Computed values

rhombohedral HfCaO2F2 (R3m, #160), (11-20)-oriented surface, 7.4-Å-thick slab by SevenNet-0 (machine-learned potential) => surface energy per unit area 0.64 J/m2